Computed values

We ran GGA-PBE on SrRuO3 (P4/mmm) and found that its unit-cell edge length a is 3.990 Å, its cell parameter along the c axis is 3.923 Å, its mass density is 6.292 g/cm3 and its mean distance to the closest neighbouring atom is 2.142 Å. Experiment gives SrRuO3 (orthorhombic, Pnma) a density of 6.484 g/cm³.
We ran GGA-PBE on NbTaO$_5$ (P2/m, monoclinic) and found that its unit-cell edge length a is 5.756 Å, its b-axis lattice constant is 3.601 Å, its cell parameter along the c axis is 12.06 Å, its mass density is 4.703 g/cm3, its mean distance to the closest neighbouring atom is 1.865 Å and its angle between the a and c axes of the conventional cell is 90.03 °.
When InGaO3 (R32) is calculated with GGA-PBE, the unit-cell edge length a is 5.345 Å, the cell parameter along the c axis is 14.12 Å, the mass density is 6.631 g/cm3, the mean distance to the closest neighbouring atom is 2.057 Å, the minimum first-shell coordination distance d$_{min}$ of O is 2.007 Å and the longest O bond length in the first coordination shell is 2.115 Å.
We ran GGA-PBEsol on Nb$_2$TaK$_3$O$_9$ (Cm, monoclinic) (+1% biaxial strain in the (001) plane) and found that its unit-cell edge length a is 5.705 Å, its b-axis lattice constant is 17.10 Å, its cell parameter along the c axis is 3.966 Å, its mass density is 5.389 g/cm3, its mean distance to the closest neighbouring atom is 2.085 Å and its minimum first-shell coordination distance d$_{min}$ of O is 1.896 Å.
We ran r²SCAN on ThLi$_2$N$_2$ (P$\bar{3}$, trigonal) (at 9 GPa) and found that its unit-cell edge length a is 6.286 Å, its cell parameter along the c axis is 5.342 Å, its mass density is 7.466 g/cm3, its mean distance to the closest neighbouring atom is 2.040 Å, its minimum first-shell coordination distance d$_{min}$ of N is 1.944 Å and its longest N bond length in the first coordination shell is 2.069 Å. Measurements on ThLi2N2 (P-3) at ambient pressure find a = 6.398, c = 5.547 Å and a density of 6.98 g/cm³ (X-ray density).
We ran PBE+D3(BJ) on WSSe (Cm) (-0.8% biaxial strain in the (100) plane) and found that its unit-cell edge length a is 25.68 Å, its b-axis lattice constant is 3.190 Å, its cell parameter along the c axis is 5.521 Å, its mass density is 8.864 g/cm3, its mean distance to the closest neighbouring atom is 2.445 Å and its minimum first-shell coordination distance d$_{min}$ of S is 2.396 Å.
We ran rev-vdW-DF2 on CdSnCl4 (C2/m) and found that its unit-cell edge length a is 11.74 Å, its b-axis lattice constant is 4.006 Å, its cell parameter along the c axis is 7.132 Å, its mass density is 3.778 g/cm3, its mean distance to the closest neighbouring atom is 2.697 Å and its angle between the a and c axes of the conventional cell is 102.2 °.
When MnTiBa$_2$Sb$_4$ (I$\bar{4}$m2, tetragonal) is calculated with GGA-PBE (remark: doubtful), the unit-cell edge length a is 4.449 Å, the cell parameter along the c axis is 24.89 Å, the mass density is 5.828 g/cm3, the mean distance to the closest neighbouring atom is 3.056 Å, the minimum first-shell coordination distance d$_{min}$ of Sb is 2.759 Å and the longest Sb bond length in the first coordination shell is 3.146 Å.